wurtzite gallium nitride (No. 186), Ga-site Tc, charge +2, spin 1, about C3v symmetry, nucleus: Ga with 4 N at 1.92 to 2.02 Å, 3.24 Å from the atom with the most spin, mean of 6 alike / HSE06 (remark: the isotropic part lacks core polarization) / isotropic hyperfine parameter a(⁶⁹Ga) 27.2 MHz / axial hyperfine coupling constant b of ⁶⁹Ga (with A∥ = a + 2b) 3.09 MHz
MgZnO2 (Pmc21) with Ce replacing 6.25% of the Mg atoms, i.e. 1.3×10²¹ Ce atoms per cm³, neutral dopants arranged periodically in an ordered alloy, fixed undoped r2SCAN cell, without spin-orbit interaction / TASK on r2SCAN geometries (remark: not checked against measurements) / mean energy of the lowest majority-spin Ce f level in the conduction band (above the valence band edge) 4.14 eV / bottom of the lowest majority-spin Ce f level in the conduction band (above the valence band edge) 4.14 eV / top of the lowest majority-spin Ce f level in the conduction band (above the valence band edge) 4.14 eV / filling of the lowest majority-spin Ce f level in the conduction band 100 % / share on Ce of the lowest majority-spin Ce f level in the conduction band 99 %
organosilicate glass (SiCOH) with 25% of its bridges as Si-CH2-Si (Si32C16O48H32 model), one H2 molecule, at one cell's bottleneck, in a ring of 8 Si, 2 C and 6 O atoms, centred 2.17 Å from the nearest atom of the undisturbed glass, closest contact H to H 2.06 Å, at the transition state / r2SCAN+rVV10 (remark: the glass is a bond-switching model) / guest harm. vib. freq. (highest, glass fixed) 4460 cm^-1 / 2nd highest harmonic frequency of the guest (host atoms fixed) 730 cm^-1 / 3rd highest harmonic frequency from the guest-only partial Hessian 500 cm^-1 / harmonic vibrational frequency of the guest's 4th highest mode with the glass atoms frozen 460 cm^-1 / harmonic vibrational frequency of the guest's 5th highest mode with the glass atoms frozen 260 cm^-1
SiF3 adsorbate on Rh(100) / rev-vdW-DF2 / minimum bond length from adsorbed-species silicon to surface rhodium 2.30 Å / longest F-Si bond length in the adsorbate 1.62 Å
w-aluminum nitride, Al-site Zn paired with the Al vacancy, charge -1, spin 3/2, about Cs symmetry, nucleus: N with 3 Al at 1.84 Å, 3.24 Å from the atom with the most spin / HSE06 / isotropic ¹⁴N hfcc 9.17 MHz / dipolar hyperfine coupling T of ¹⁴N (A∥ = A_iso + 2T) 5.24 MHz / CQ(¹⁴N) 1.92 MHz / asymmetry of the EFG tensor 0.01 / site spin magnetisation (Voronoi-cell integration) 0.333 electrons / site-projected net spin of s character (PAW sphere) 0.014 electrons
gas-phase reaction Ru(cod)(CO)2 + CH4 → RuH(CH3)(cod)(CO)2, cod: 1,5-cyclooctadiene / ωB97M-V//ωB97X-D3(BJ) / transmission coefficient κ (Eckart tunneling, highest TS, 100 °C) 2 / transmission coefficient κ (Eckart tunneling, highest TS, 200 °C) 1.5 / transmission coefficient κ (Eckart tunneling, highest TS, 300 °C) 1.3 / transmission coefficient κ (Eckart tunneling, highest TS, 400 °C) 1.2
amorphous Ga-Zn-O with Ga:Zn = 2:1, O atom (bonded to 2 Ga and 1 Zn at 1.82 to 1.93 Å), pristine structure from quench run 8 / LAK on r2SCAN geometries (remark: such values missed their lab check; a learned potential made the glass) / ¹⁷O NMR quadrupolar coupling parameter C_Q 3.79 MHz
(10-14) NiCl2 with one additional NiCl2 unit, reaction Ni(THF)* + 2 Cl* → NiCl2(THF)(g) at the added Ni atom (originally bonded to 4 Cl), 1.44 nm² surface cell / rev-vdW-DF2//r2SCAN+rVV10 (remark: not checked against measurements) / energy to desorb the etch product 1.50 eV
the reaction SiH(CH3)3* → Si(CH3)3* + H* on Mo(110) precovered with 8.0 Cl per nm², 1.12 nm² cell / r2SCAN+rVV10//rev-vdW-DF2 (remark: the same calculation in rev-vdW-DF2 missed its lab check on clean surfaces' barriers; the layer rearranges into a higher form than its reference, and a lower one may exist; the clean surface's value is doubtful) / ΔΔE_TS (covered − clean, each vs. gas phase) 0.59 eV
wurtzite zinc oxide (No. 186), Zn-site Ag paired with the Zn vacancy, charge 0, spin 1/2, about Cs symmetry, nucleus: O with 4 Zn at 1.98 Å, 2.98 Å from the atom with the most spin / PBEsol on HSE06 geometries (remark: not a gapped ground state in this method) / ¹⁷O hyperfine coupling (Axx + Ayy + Azz)/3 -1.59 MHz / anisotropic ¹⁷O hyperfine coupling constant b (A∥ = a + 2b) -6.17 MHz / site spin magnetisation (Voronoi-cell integration) 0.039 electrons
amorphous In-Ga-O with In:Ga = 1:5, Ga atom (bonded to 5 O; 3.00 Å from the defect) at interstitial H (charge -1; as H on metal; nearest metals Ga at 1.6 Å, Ga at 2.1 Å, In at 2.9 Å, Ga at 3.0 Å and Ga at 3.0 Å) / r²SCAN (remark: not checked against measurements; a learned potential made the glass; usually not the lowest form at this charge; without the cell's charged background, about 0.2 eV higher per unit of positive charge; with the core hole its sign may differ) / Ga 1s binding energy shift without final-state effects, relative to the Ga average in the defect-free film -0.01 eV / Ga 1s binding energy shift in the initial-state approximation, relative to the same atom without the defect 0.02 eV
HfO2-covered Si(001), Hf atom (bonded to 7 O at 2.08 to 2.36 Å; 2.0 Å from the defect's centre; 6.8 Å into the amorphous HfO2 from the interface) at an O vacancy (charge +2; 5.3 Å into the amorphous HfO2 from the interface) in a stack / HSE06 (remark: one small model of the interface; includes a wider rearrangement of the stack; atoms move off their sites; the defect has rebonded away from its first site) / net charge on Hf from ground-state IAO population analysis 1.61 e
clean (0001) facet of α-Al2O3, etch step Cl2(g) → Cl (on 1 Al) + Cl (on 1 O), with the surface's O-Al formed (Cl2 breaking its Cl-Cl bond), 1.37 nm² surface cell / r2SCAN+rVV10 (remark: not checked against measurements) / intrinsic activation energy (relative to the adsorbed reactant) 0.40 eV / transition state energy with respect to the separated reactants -0.27 eV / reverse barrier 0.69 eV
InSb (F-43m) at a substitutional Hg doping level of 4.5×10²⁰ cm⁻³ (In-site dopant fraction x = 3.12%), ordered neutral dopants, r2SCAN+rVV10 lattice parameters of the pristine host, spin-orbit coupling neglected / HSE06 on r2SCAN geometries (remark: not checked against measurements) / εv − εF 0.199 eV / conduction band minimum relative to the Fermi level 0.453 eV
a-InGaZnO (In:Ga:Zn = 5:1:6), O atom (of those within 4 Å) whose 1s level changes most at an O vacancy (charge 0) / r2SCAN ΔSCF (remark: not checked against measurements; a learned potential made the glass; some sites may ionize in a larger cell; some sites include a lasting rearrangement of the glass) / O 1s ⟨ΔEb⟩ over 26 sites (zero at the mean O binding energy of the film without defects) 0.14 eV / O 1s core-level shift (CLS) from the mean O 1s BE of the defect-free film, minimum across 26 sites -1.26 eV / O 1s binding energy minus its mean over O atoms in the defect-free film, highest of 26 sites 0.87 eV / 1-sigma scatter of the oxygen 1s core-electron binding energy shift (ΔCEBE) across 26 sites 0.45 eV / mean O 1s binding-energy shift of the 3 sites coordinated by 1 Ga and 3 Zn, referenced to the mean for O in the defect-free film 0.45 eV / mean O 1s core-level binding-energy shift over the 3 sites bonded to 2 In, 1 Ga and 1 Zn (relative to the O mean in the defect-free film) 0.37 eV
HF2⁻-induced rupture of the Si–Si bond in the model silicon cluster SiH3-SiH3 in water, associative alternative to the lowest reaction path identified, at 1 M etchant with 4 more explicit waters / r2SCAN-D4/SMD//B3LYP-D4 (remark: this method missed its lab check) / activation free energy at 25 °C (largest rise from the reactants or any earlier minimum) 91.3 kJ mol⁻¹
amorphous Zr2Al2O7, reaction Zr-O + H2 → Zr-H + H-O of one molecule with one Zr-O bond, at one 2.23 Å bond picked for a low transition state, with the attacked Zr bonded to 7 O, and the leaving O to 3 Zr at angles of 87° and 146° to the bond / rev-vdW-DF2 on r2SCAN+rVV10 geometries (remark: barely checked against measurements; a learned potential made the glass; other bonds change too; probably about 0.2 eV too low, to judge by coupled cluster on molecules; the search is unsure in glasses with a metal) / transition-state energy relative to the gas-phase molecule and pristine glass 1.11 eV / activation energy relative to the molecule's lowest-energy state next to the bond 0.39 eV
bixbyite In2O3 (Ia-3), Ga on In's site next to Zn on In's site, charge 0, spin 1/2, on the In site with 6 O at a mean 2.18 Å and the In site with 6 O at a mean 2.19 Å, about C1 symmetry, nucleus: O with 4 In at 2.13 to 2.27 Å, 2.71 Å from the atom with the most spin / HSE06 (remark: a lower, rearranged state exists) / ¹⁷O A-tensor eigenvalue of smallest magnitude 1.98 MHz / ¹⁷O A-tensor eigenvalue of intermediate magnitude 2.34 MHz / largest-magnitude principal value of the ¹⁷O hyperfine tensor -29.4 MHz / core contribution to the ¹⁷O Fermi contact term 8.88 MHz
surface reaction NH3_ads → NH2_ads + H_ads on Ti5Si3(0001), Si/Ti termination / harmonic transition-state theory on rev-vdW-DF2 (remark: this method missed its lab check on barriers; the program warned about an electronic state) / log10 k_fwd (s⁻¹) at 200 °C 7.2 / log10 k_fwd (s⁻¹) at 300 °C 8.1 / log10 k_fwd (s⁻¹) at 400 °C 8.8 / lg(k_rev/s⁻¹) at 300 °C, site-normalised, unit coverages -7.2 / log10 of the reaction probability per gas-surface collision at 300 °C 0.0
C2H6 on Al/Cu-terminated η2-CuAl(001) (axis setting b < c < a) / optB88-vdW//rev-vdW-DF2 (remark: the same calculation in rev-vdW-DF2 missed its lab check on binding energies) / harmonic free energy of adsorption at 10 Pa and 200 °C 0.66 eV / harmonic free energy of adsorption at 10 Pa and 300 °C 0.84 eV / harmonic free energy of adsorption at 10 Pa and 400 °C 1.01 eV
Ta2C (tantalum hemicarbide) (No. 164), In impurity, element-rich limits at μi = μi(pure element) or where a vacancy formation energy reaches zero, other compounds neglected / r²SCAN (remark: this method missed its lab check) / equilibrium Ea for Ta-vacancy-assisted diffusion from the ground-state site, Ta-rich 8.51 eV / activation energy for Ta-vacancy-mediated diffusion at equilibrium under C-rich conditions, referenced to the most stable site 7.41 eV
bare W(110), band of the C-C stretch of CH bonded to two C and W (mixed with the bend of CH bonded to two C and W; the higher in wavenumber of 2 such; 2 modes per cell) at the reacting site after the step RuCp2 → Ru(C5H5)* + C5H5*, 1.1 nm² cell / r2SCAN+rVV10 (remark: such values missed their lab check in r2SCAN+rVV10; the product may have lower forms) / intensity-weighted centroid of the harmonic frequencies 1219 cm^-1 / harmonic frequency with H replaced by D 1176 cm^-1
pair of neutral Ta and Hg atoms in vacuum, lowest state found, E(AB) − E(A) − E(B) / scalar-relativistic CCSD(T) (remark: not checked against measurements) / two-body interaction energy at 0.9 Å separation 522.5 eV / two-body interaction energy at 1 Å separation 321.1 eV / two-body interaction energy at 1.1 Å separation 202.3 eV
OH-terminated α-cristobalite SiO2(101) bearing 4.9 single Si–OH groups per square nanometer, intact adsorbed RuCpEt(CO)2, at a coverage of 0.61/nm² / r2SCAN on r2SCAN+rVV10 geometries / change in the vacuum energy level from the adsorbate-free to the adsorbate-covered surface -0.53 eV
Ag (silver) (No. 225), free-standing (111) slab, 0.71 nm thick,, 3 atomic planes, ordered array of 6.9 H adatoms per nm² on the upper surface, at 300 K, current flow in the [1-21] direction / RPBE on rescaled r2SCAN geometries (remark: not checked against measurements) / ballistic conductance per unit width G/W 5.38 G₀/nm / ballistic conductance per unit cross-sectional area 0.572 ×10¹⁵ S/m² / ballistic conductance per unit area normalised by its bulk value 0.689 / conductivity normalised by its bulk value at the same constant τ 0.501 / ballistic conductance normalized to the clean-film value in the same crystallographic direction 0.659
4H-silicon carbide, Si-site Be paired with C-site Cl, on the hexagonal site of C and the quasi-cubic site of Si, magnetic moment 0 μB at charge +1 and 1 μB at charge 0, metastable configuration at charge +1 / DD-r2SCAN / donor level (+1/0) above Ev 2.64 eV / donor ionization energy (+1/0) 0.86 eV
interstitial O at the coincidence interface of Al-terminated θ-CuAl2(001) with N-terminated WC-type TaN(0001), one solute atom per 1.08 nm², matched at 3:15 surface cells, rotated by 15°, TaN strained by 0.1% and -3.7% / RPBE (remark: the same calculation in r2SCAN missed its lab check; an idealized interface, with no sites tried inside the TaN; the fracture surfaces are metastable; the conductor would break within itself first) / change in Griffith work of interfacial separation per solute atom (Rice-Wang, negative if embrittling), solute on the TaN fracture surface 0.80 eV
single Pd_Ti substitution 2.2 Å below the (100) surface of TiN / RPBE on rescaled rev-vdW-DF2 geometries (remark: the same calculation in rev-vdW-DF2 missed its lab check on pure metals; run without spin, though it may be magnetic) / substitution energy of Pd for Ti relative to bulk Pd and bulk Ti 5.22 eV / segregation energy E_seg with respect to the same type of site at a depth of 4.2 Å (negative if this site is favoured) -0.69 eV
cubic yttrium oxide, Y-site Zn, charge 0, spin 1/2, on the Y site with 6 O at a mean 2.28 Å, about C1 symmetry, nucleus: Zn with 4 O at 2.00 to 2.21 Å, part of the defect, 2.86 Å from the atom with the most spin / PBEsol on HSE06 geometries (remark: a lower, rearranged state exists; the isotropic part lacks core polarization) / ⁶⁷Zn isotropic hyperfine interaction A_iso -7.14 MHz / ⁶⁷Zn anisotropic hyperfine constant b (A∥ = a + 2b) 1.08 MHz
HfCl4 + PH3 dissociation channel of the isolated HfCl4(PH3) molecule / CCSD(T)//ωB97X-D3(BJ) (remark: not checked against measurements) / D_0 0.40 eV
baddeleyite (zirconia), Zr-site Al paired with a H interstitial defect, charge +1, spin 1/2, about C1 symmetry, nucleus: Al with 6 O at 1.88 to 2.17 Å, part of the defect, 2.95 Å from the atom with the most spin / DD-PBE0 on HSE06 geometries (remark: a lower, rearranged state exists) / ²⁷Al quadrupolar coupling constant 6.90 MHz / site spin magnetisation (Voronoi-cell integration) -0.003 electrons
Co_Zr defect in a free-standing 1T-ZrS2 monolayer / HSE06 (remark: a charge is only barely stable) / maximum stable charge state 1 e / lower limit of the stable charge-state range -2 e